When the reaction Pb* + 2 F* + 2 HNMe2(g) → Pb vacancy + Pb(NMe2)2(g) + 2 HF(g) at a top Pb atom (originally bonded to 7 F) on β-PbF2 (111) surface (in-plane supercell area: 1.35 nm2) is calculated with ωB97M-V//r²SCAN+rVV10 (remark: r2SCAN+rVV10 missed its lab check on which materials etch; may include a rearrangement of the surface; the vacancy's form may be peculiar to r2SCAN+rVV10), the net reaction energy per atom removed is 4.69 eV. When the W/o-Hf0.5Zr0.5O2/W stack in short circuit ((001)-oriented Pca2_1 film, (110)-oriented metal) (t = 8 cation layers, ordered alloy, bcc W strained to film, monodomain, abrupt interfaces, P = 0 for cubic fluorite, +1/2 F per outermost cation at top interface, P up (toward top)) is calculated with RPBE on r²SCAN+rVV10 geometries (remark: the same calculation in HSE06 missed its lab check), the Schottky barrier for electrons ΦBn (P toward the contact) is 1.95 eV. We ran harmonic transition-state theory on rev-vdW-DF2 on (CH3)2NNH2(ads) → N(CH3)2(ads) + NH2(ads) on I-covered Mo(110), initial I coverage 5.3 atoms nm⁻² (periodic surface cell of 1.12 square nanometres) (remark: this method missed its lab check on clean surfaces' barriers; the barrier may be too high, as the path starts above the reactants' lowest state; the layer rearranges into a higher form than its reference, and a lower one may exist; may be too fast, as any rise to the separated fragments isn't counted) and found that its log10 of the forward rate constant in s⁻¹ at 200 °C is 4.6, its log10 of the forward rate constant in s⁻¹ at 300 °C is 5.9 and its log10 of the forward rate constant in s⁻¹ at 400 °C is 6.9. We ran HSE06 on Y on Si's site in 4H-SiC in P63mc (on the quasi-cubic site of Si, net spin 0 μB at charge +1 and 1 μB at charge 0) (remark: the spin is unsure; may be a broken-symmetry spin state; such energies were too low in their lab check) and found that its vertical optical emission energy, conduction band to defect, charge +1 before capture is 2.52 eV and its vertical photoionisation energy for hole release from charge state +1 is 0.62 eV.